Computed values

| Compound | Symmetry | Case | Theory | Remark | Result |
|---|---|---|---|---|---|
| Ti5GaSb2 | I4/mcm | (110) surface, ending in 2 Ti over Sb | DFT (r2SCAN) | - | vacuum work function 3.83 eV |
| orthorhombic La3GaO6 | Cmc2_1 | lanthanum-site zirconium, 4a site at x = 0, y = 0.11, z = 0, growth conditions giving the lowest defect formation energy | r2SCAN with HSE06 band edges | - | defect formation energy at the valence band maximum (q = +1) -2.10 eV; defect formation energy at the valence band maximum (q = -1) 6.21 eV |
| orthorhombic In2Te(0 0 1) surface | Cmcm | top layer In2Te, then In2Te | r2SCAN+rVV10 | - | outward relaxation of surface Te atoms relative to the slab center 0.36 Å |
| ordered zinc blende Si0.5Ge0.5 | F-43m | migration of the tin interstitial, q = +2 | DFT (r2SCAN) | In r2SCAN, at the highest saddle, a mostly empty level lies below the host's valence edge, so the defect may not quite hold this charge there; At the highest saddle the closed shell isn't the lowest electronic state | E_mig for 3D diffusion 1.63 eV |